| crystal | system | method | remark | ¹⁷O isotropic hyperfine coupling constant [MHz] | smallest-magnitude ¹⁷O A-tensor principal component [MHz] | ¹⁷O hyperfine principal value (intermediate in magnitude) [MHz] | ¹⁷O hyperfine tensor eigenvalue of greatest magnitude [MHz] |
|---|---|---|---|---|---|---|---|
| amorphous gallium zinc oxide with an atomic Ga:Zn ratio of 2:1 | O atom (neighbours Ga at 1.84 Å (which has 4 O), Ga at 1.91 Å (3 O), Zn at 1.98 Å (4 O); 2.77 Å from the defect) at an O vacancy holding one H (charge 0; as H on metal; the missing O was bonded to 2 Ga and 1 Zn; nearest metals Ga at 1.8 Å, Ga at 1.8 Å, Zn at 2.2 Å, Ga at 3.0 Å and Zn at 3.1 Å) | HSE06 on r2SCAN geometries | not checked against measurements; a learned potential made the glass; this form is never the stable one in HSE06 | -76.0 | -65.3 | -65.6 | -97.1 |
| amorphous InGaZnO$_4$ | O atom (neighbours Ga at 1.80 Å (which has 3 O), Ga at 1.86 Å (5 O), Zn at 2.00 Å (4 O); 3.19 Å from the defect) at an O vacancy holding one H (charge 0; as H on metal; the missing O was bonded to 2 Ga and 1 Zn; nearest metals Ga at 1.7 Å, Ga at 1.8 Å, Zn at 2.0 Å, Zn at 3.8 Å and In at 3.8 Å) | LAK on r2SCAN geometries | not checked against measurements; a learned potential made the glass; it may ionize in a larger cell; this form is never the stable one in HSE06 | -62.6 | -48.1 | -48.5 | -91.3 |
| amorphous indium zinc oxide with an atomic In:Zn ratio of 1:5 | O atom (neighbours Zn at 1.97 Å (which has 3 O), Zn at 1.97 Å (4 O), In at 2.21 Å (6 O), Zn at 2.23 Å (5 O); 3.24 Å from the defect) at an O vacancy with one H 2.1 Å away (charge 0; as H on metal; the missing O was bonded to 4 Zn; the metals nearest to the vacant site are Zn at 1.9 Å, Zn at 2.0 Å, Zn at 2.1 Å, Zn at 2.4 Å and Zn at 2.7 Å) | HSE06 on r2SCAN geometries | not checked against measurements; a learned potential made the glass; it may ionize in a larger cell; this form is never the stable one in HSE06 | -36.8 | -30.6 | -30.9 | -48.9 |
| amorphous indium zinc oxide with an atomic In:Zn ratio of 5:1 | O atom (neighbours Zn at 1.85 Å (which has 3 O), Zn at 1.98 Å (4 O), In at 2.08 Å (4 O); 2.38 Å from the defect) with the most spin in its sphere at interstitial H (charge 0; as H on metal; nearest metals Zn at 1.8 Å, In at 2.2 Å, In at 2.8 Å, In at 3.0 Å and Zn at 3.1 Å) | LAK on r2SCAN geometries | a learned potential made the glass; the structure isn't a minimum in HSE06; this form is never the stable one in HSE06 | -41.0 | 7.0 | 8.0 | -136 |
| amorphous oxide with a metal composition of In:Ga:Zn = 2:1:2 | O atom (neighbours Ga at 1.93 Å (which has 4 O), In at 2.20 Å (4 O), In at 2.31 Å (6 O), In at 2.35 Å (6 O); 2.48 Å from the defect) at an O vacancy with one H 3.6 Å away (charge 0; as H on metal; the missing O was bonded to 1 In, 1 Ga and 1 Zn; the metals nearest to the vacant site are In at 1.9 Å, In at 2.0 Å, In at 2.1 Å, In at 3.3 Å and In at 3.8 Å) | r2SCAN meta-GGA | not checked against measurements; a learned potential made the glass; this form is never the stable one in HSE06 | -56.7 | -46.6 | -46.6 | -77.1 |
| amorphous oxide with a metal composition of In:Ga:Zn = 1:4:1 | O atom (neighbours Ga at 1.84 Å (which has 4 O), Ga at 1.84 Å (3 O), Ga at 1.95 Å (6 O); 2.94 Å from the defect) at an O vacancy with one H 3.7 Å away (charge 0; as H on metal; the missing O was bonded to 3 Ga; the metals nearest to the vacant site are Ga at 1.5 Å, Zn at 2.1 Å, Ga at 2.6 Å, Ga at 3.1 Å and In at 4.0 Å) | LAK on r2SCAN geometries | not checked against measurements; a learned potential made the glass; this form is never the stable one in HSE06 | -50.1 | -35.8 | -36.2 | -78.3 |
| amorphous In-Ga-Zn oxide (In:Ga:Zn = 1:3:6) | O atom (neighbours Zn at 1.83 Å (which has 2 O), Zn at 1.91 Å (4 O), Zn at 1.96 Å (4 O); 3.29 Å from the defect) at an O vacancy holding one H (charge 0; as H on metal; the missing O was bonded to 2 Ga and 2 Zn; nearest metals Zn at 2.0 Å, Zn at 2.1 Å, Ga at 2.1 Å, Ga at 2.3 Å and Zn at 3.1 Å) | LAK on r2SCAN geometries | not checked against measurements; a learned potential made the glass; this form is never the stable one in HSE06 | -29.5 | -17.7 | -18.5 | -52.4 |
| amorphous gallium zinc oxide with an atomic Ga:Zn ratio of 5:1 | O atom (neighbours Ga at 1.81 Å (which has 3 O), Ga at 1.96 Å (4 O), Zn at 2.11 Å (6 O); 2.78 Å from the defect) at an O vacancy (charge +1; the missing O was bonded to 3 Ga; nearest metals Ga at 1.5 Å, Ga at 1.7 Å, Ga at 3.0 Å, Ga at 3.2 Å and Ga at 3.6 Å) | LAK on r2SCAN geometries | not checked against measurements; a learned potential made the glass; this form is never the stable one in HSE06 | -42.3 | -30.0 | -30.7 | -66.0 |
| amorphous oxide with a metal composition of In:Ga:Zn = 3:1:1 | O atom (neighbours Ga at 1.90 Å (which has 5 O), Ga at 1.90 Å (4 O), In at 2.09 Å (4 O); 4.33 Å from the defect) at an O vacancy holding one H (charge 0; as H on metal; the missing O was bonded to 1 In and 3 Zn; nearest metals Zn at 2.0 Å, Zn at 2.0 Å, In at 2.2 Å, Zn at 2.8 Å and In at 3.0 Å) | HSE06 on r2SCAN geometries | not checked against measurements; a learned potential made the glass; it may ionize in a larger cell; this form is never the stable one in HSE06 | -75.7 | -67.7 | -68.3 | -91.2 |
| amorphous oxide with a metal composition of In:Ga:Zn = 10:1:1 | O atom (neighbours In at 2.10 Å (which has 4 O), In at 2.11 Å (6 O), In at 2.12 Å (5 O), Zn at 2.49 Å (5 O); 3.54 Å from the defect) at an O vacancy holding one H (charge 0; as H on metal; the missing O was bonded to 2 In and 1 Ga; nearest metals In at 2.1 Å, Ga at 2.2 Å, In at 2.4 Å, Zn at 3.8 Å and In at 3.9 Å) | LAK on r2SCAN geometries | not checked against measurements; a learned potential made the glass; it may ionize in a larger cell; this form is never the stable one in HSE06 | -47.9 | -36.2 | -36.4 | -71.2 |
| amorphous indium gallium oxide with an atomic In:Ga ratio of 1:2 | O atom (neighbours Ga at 1.84 Å (which has 3 O), Ga at 1.93 Å (5 O), In at 2.10 Å (6 O); 4.67 Å from the defect) at an O vacancy holding one H (charge 0; as H on metal; the missing O was bonded to 1 In and 2 Ga; nearest metals Ga at 1.8 Å, In at 2.2 Å, Ga at 2.3 Å, Ga at 3.3 Å and Ga at 3.7 Å) | LAK on r2SCAN geometries | not checked against measurements; a learned potential made the glass; this form is never the stable one in HSE06 | -50.4 | -35.8 | -36.4 | -79.0 |
| amorphous oxide with a metal composition of In:Ga:Zn = 4:1:1 | O atom (neighbours Zn at 1.97 Å (which has 4 O), In at 2.09 Å (5 O), In at 2.09 Å (3 O); 3.5 Å from the defect) at an O vacancy with one H 4.2 Å away (charge 0; as H on metal; the missing O was bonded to 1 In and 2 Ga; the metals nearest to the vacant site are In at 1.9 Å, Zn at 2.0 Å, In at 2.4 Å, In at 2.5 Å and Ga at 3.4 Å) | HSE06 on r2SCAN geometries | not checked against measurements; a learned potential made the glass; the structure isn't a minimum in HSE06; this form is never the stable one in HSE06 | -36.1 | -23.9 | -24.2 | -60.2 |
| amorphous oxide with a metal composition of In:Ga:Zn = 4:2:3 | O atom (neighbours Ga at 1.88 Å (which has 4 O), Ga at 1.91 Å (4 O), In at 2.19 Å (4 O); 2.44 Å from the defect) at an O vacancy holding one H (charge 0; as H on metal; the missing O was bonded to 3 In; nearest metals In at 2.1 Å, In at 2.2 Å, In at 2.3 Å, Ga at 3.0 Å and Zn at 3.4 Å) | HSE06 on r2SCAN geometries | not checked against measurements; a learned potential made the glass; it may ionize in a larger cell; this form is never the stable one in HSE06 | -111 | -101 | -101 | -131 |
| amorphous In-Ga-Zn oxide (In:Ga:Zn = 1:1:2) | O atom (neighbours Ga at 1.82 Å (which has 4 O), Ga at 1.86 Å (3 O), Zn at 1.97 Å (4 O); 3.42 Å from the defect) at an O vacancy with one H 2.2 Å away (charge 0; as H on metal; the missing O was bonded to 2 Ga and 1 Zn; the metals nearest to the vacant site are Ga at 1.9 Å, Zn at 2.5 Å, Ga at 2.7 Å, Zn at 3.1 Å and Zn at 3.2 Å) | LAK on r2SCAN geometries | not checked against measurements; a learned potential made the glass; this form is never the stable one in HSE06 | -70.9 | -58.6 | -58.9 | -95.2 |
| amorphous Ga-Zn oxide (Ga:Zn = 1:5) | O atom (neighbours Ga at 1.86 Å (which has 3 O), Ga at 1.90 Å (4 O), Zn at 2.07 Å (5 O), Zn at 2.46 Å (5 O); 2.83 Å from the defect) at an O vacancy holding one H (charge 0; as H on metal; the missing O was bonded to 1 Ga and 2 Zn; nearest metals Zn at 1.6 Å, Ga at 1.9 Å, Zn at 1.9 Å, Zn at 3.1 Å and Zn at 3.5 Å) | LAK on r2SCAN geometries | not checked against measurements; a learned potential made the glass; it may ionize in a larger cell; this form is never the stable one in HSE06 | -67.3 | -54.7 | -54.7 | -92.5 |
| amorphous Ga-Zn oxide (Ga:Zn = 1:1) | O atom (neighbours Ga at 1.87 Å (which has 5 O), Ga at 1.91 Å (3 O), Zn at 1.98 Å (4 O); 2.33 Å from the defect) at an O vacancy holding one H (charge 0; as H on metal; the missing O was bonded to 2 Ga and 2 Zn; nearest metals Ga at 1.7 Å, Ga at 1.9 Å, Zn at 2.2 Å, Zn at 2.4 Å and Zn at 3.5 Å) | LAK on r2SCAN geometries | not checked against measurements; a learned potential made the glass; this form is never the stable one in HSE06 | -43.7 | -33.4 | -33.6 | -64.1 |